Calculated properties

Formula	Case	Functional	Remark	(+2/+1) charge transition level above the VBM of amorphous HfO2 [eV]
O-deficient site (V_O) with added H close to the a-HfO2/a-SiO2 interface	within non-crystalline HfO2, 2.0 Å from interface no. 1	HISS	one site in one model; a metastable level in HSE06; the passivant doesn't stay bonded at the defect; a nearby site is lower; a lower state of another sort isn't counted; the same calculation in HSE06 missed its lab check	1.52